First-principles data

amorphous HfO2 surface at a coverage of 6.7 F atoms per nm², C atom (bonded to 2 C and O) of intact adsorbed hexafluoroacetylacetone (enol), coverage 0.84 per nm² by PBEsol ΔSCF on r²SCAN+rVV10 geometries (remark: its lab check passed, but had no case like this; one small patch, and a learned potential made the glass; the surface is metastable, as it has a lower form; a bond of the surface opens) -> core-level C 1s binding energy (from the vacuum level of the adsorbate-free surface, calibrated to one measured line) 292.70 eV
trimethylsilylated α-cristobalite SiO2(101) (2.4 OSiMe3/nm², 2.4 OH/nm²), C atom (in C10H10Ni; bonded to H, 2 C and Ni; one of 8 alike) of reacted NiCp2 (turned into C11H13Ni (with CH3 from the slab, on Si)), coverage 0.61 per nm² by HSE06 ΔSCF on r²SCAN+rVV10 geometries (remark: its lab check passed, but had no case like this; one of several forms of this termination; other products may be lower) -> core-level C 1s binding energy (from the vacuum level of the adsorbate-free surface, calibrated to one measured line) 288.94 eV